First-principles data

NbTiHfN₃ (P3m1, trigonal), S_N defect (next to 3 Hf and 3 Nb), substituted fraction x = 1/27
functional: r2SCAN
cell parameter a: 3.135 angstrom
c: 7.648 angstrom
mean dopant-site bond length (CN = 6): 2.460 angstrom
atomic volume change ΔΩ/Ω_0: 1.971 %

VNbO4 (Cmm2), (010) surface, 10.0 Å film
functional: BEEF-vdW
E_vac − E_F: 5.14 eV

PtBa₂Si (R3m, rhombohedral)
functional: SevenNet-0 (machine-learned potential)
remark: without LO-TO splitting
highest phonon wavenumber at q = 0 (without LO–TO splitting): 257 cm^-1

Ga₂Y₂Mg (P4/mbm, tetragonal)
functional: PBEsol
electronic density of states near the Fermi level (within about 0.4 eV): 0.737 states/eV per atom

MgGa12 (Im-3)
functional: PBEsol
bulk modulus B: 58 GPa

PtSnO₄ (I4₁md, tetragonal), (110)-oriented surface, 4.6 Å thick
functional: r2SCAN
surface energy: 1.67 J/m2

SnGaMgN₃ (Cc, monoclinic), neutral V_N defect (next to 2 Ga, 1 Mg and 1 Sn), 36 atoms per supercell
functional: HSE06
theoretical largest energy gap near the Fermi level: 2.673 eV
theoretical gap between the highest occupied and lowest unoccupied levels: 0.000 eV

AlCu₂AuS₄ (I4̄2m, tetragonal), Cd_Al defect, substituted fraction x = 1/4
functional: HSE06
electronic density of states near the Fermi level (within about 0.4 eV): 0.494 states/eV per atom